Formula  System  Functional  Remark  Result
amorphous SiO2 with 4.1 OH per nm²  Mo atom (in a molecule with no bond to the surface; bonded to 12 C) of intact adsorbed Mo(C6H6)2, coverage 0.69 per nm²  PBEsol ΔSCF on r2SCAN+rVV10 geometries  its lab check passed, but had no case like this; one small patch, and a learned potential made the glass; the surface is metastable, as it has a lower form; its calibration, in a metal, may not carry over; less sure for a transition metal in a compound  Mo 3d5/2 XPS peak position on a binding-energy scale zeroed at the adsorbate-free surface's vacuum level and calibrated with one measured line 232.74 eV
Si(100)-p(2×2) (clean, buckled dimers)  C atom (in C6H7; bonded to 3 H and C) of reacted Pt(MeCp)Me3 (split into C8H13Pt (on Si) and CH3 (on Si)), θ = 0.85 nm⁻²  r2SCAN ΔSCF on r2SCAN+rVV10 geometries  its lab check passed, but had no case like this; other products may be lower  C 1s XPS peak position on a binding-energy scale zeroed at the adsorbate-free surface's vacuum level and calibrated with one measured line 290.11 eV
low-density amorphous structure of InGaZnO$_4$ at 5.53 grams per cubic centimetre  O atom (bonded to 2 Ga and 1 Zn; 2.67 Å from the defect) at interstitial H (charge -1; as H on metal; nearest metals In at 1.8 Å, In at 2.3 Å, Ga at 3.2 Å, Zn at 3.5 Å and Ga at 3.5 Å)  r²SCAN  such values missed their lab check; a learned potential made the glass; usually not the lowest form at this charge  electric quadrupole coupling constant C_Q of the O-17 nucleus 5.06 MHz; EFG asymmetry parameter η 0.62
an O vacancy near the interface of Al2O3 on 4H-SiC(0001)  4.3 Å into the amorphous Al2O3 from interface 2, the C face, (000-1), of 4H-SiC against Al2O3, at a site bonded to 3 Al  HSE06  one site in one model; not converged with the cell's size; a lower structure may be missing; this method missed its lab check  Hubbard U of the defect level, U_eff, with q = +1 as the middle charge state -0.12 eV